1. Sr3Sc2O6 (#139), (001) face: band alignment (HSE06, as a correction to r2SCAN+rVV10) (remark: about 0.5 eV less on a face of like energy) HSE06 conduction band offset relative to InP for the most stable surface 2.80 eV